Computed values

Within DFT-r2SCAN, Cr1 Mn2 S1 Se3 [Cm] (at a temperature of 300 K) is found to have a frequency at 50% cumulative lattice thermal conductivity of 54 cm⁻¹ and a frequency at 90% cumulative lattice thermal conductivity of 121 cm⁻¹.